r²SCAN gives interstitial N in Zn4SeS3 [P-43m] (an ordered alloy) a distance between N and its nearest neighbor S in the +1 charge state of 1.57 Å, a distance between N and its nearest neighbor S in the 0 charge state of 1.66 Å and a distance between N and its nearest neighbor S in the -1 charge state of 1.67 Å.